r2SCAN run on RuAl in Pm-3m, free-standing 0.75 nm thick (100) film, 5 atomic layers, both faces Al-terminated, with 5.6 Cl atoms/nm² adsorbed in an ordered layer on the top face (remark: this method missed its lab check on elements' work functions) finished: work function Φ averaged over both faces = 4.65 eV
RPBE run on transgranular (lattice) diffusion of Ag in fcc Cu (remark: the same calculation in r2SCAN missed its lab check) finished: Ea (diffusion, incl. any defect formation) = 1.56 eV